Calculated properties

Formula; Symmetry; Case; Method; Mean E_surf [J m⁻²]; Directionally averaged mean tensile surface stress f [N/m]
Hf3Zr2Fe2; C2/m; (1 0 0) surface plane, top layer Hf, then Hf and Zr and, on the other side, top layer Hf, then Zr; r²SCAN; 1.80; 1.3